•C≡Si_3 centre near the polar-face 4H-SiC/SiO2 interface, 0.8 Å into the 4H-SiC from interface 2, the C face, (000-1), of 4H-SiC against SiO2, total charge +1, reaction: C-H → bare C + H on a nearby anion by r2SCAN (remark: one path at one site in one model; the products have a lower arrangement; the same calculation in HSE06 missed its lab check) -> energy of the final state relative to the neutral passivated site alone and a hole at the valence edge of 4H-SiC 2.06 eV